Formula & System & Functional & Remark & Reaction energy from isolated reactants to isolated products [eV] \\
\hline
N3≡Ga• dangling bond near the Si$_{3}$N$_{4}$/Al$_{0.25}$Ga$_{0.75}$N polar-face interfaces & 0.6 Å into the Al0.25Ga0.75N from interface 1, the metal face, (0001), of Al0.25Ga0.75N against Si3N4, total charge 0, reaction: among the atoms of Ga• + HF, a step that breaks Al-H and N-H and forms H-H & DFT (r2SCAN) & one path at one site in one model; a carrier stays in the bands, so the reacting atoms have another charge; not checked against measurements & -0.34 \\
As dangling bond (back-bonded to two Ga) near the Al$_{2}$O$_{3}$/As-terminated GaAs(001) interface & 0.7 Å into the GaAs from interface 1, the upper As-terminated (001) face of GaAs against Al2O3, total charge 0, reaction: among the atoms of As• + HF, a step that breaks As-As, O-Al and F-H and forms As-H, As-As and Al-F & r2SCAN+rVV10 & one path at one site in one model; may include a change elsewhere in the stack; not checked against measurements & -0.08 \\
•Ge≡O3 defect near the GeO$_{2}$/Ge(001) interface & 3.7 Å into the amorphous GeO2 from interface 2, total charge 0, reaction: Ge• + HCl → Ge-Cl + H & RPBE & one path at one site in one model; the released atom ends up bonded, not free; an end point may not be fully relaxed; not checked against measurements & 1.98 \\
silicon dangling bond with two O back-bonds and one Si back-bond near the SiO$_{2}$/Si(001) interface (model no. 2) & 0.9 Å into the amorphous SiO2 from interface 1, total charge 0, reaction: Si• + HF → Si-F + H & HISS & one path at one site in one model; the released atom ends up bonded, not free; an end point may not be fully relaxed; not checked against measurements & -0.60 \\